First-principles data

compound	symmetry	theory	ΔHf [eV per atom]	observed
Li2BiTa3S6	C2/m	optB86b-vdW	-1.10	-
BiCuSe2	R-3m	r²SCAN	-0.21	BiCuSe2 (phase not stated): formation enthalpy = -0.2744 eV/atom (298 K, EMF)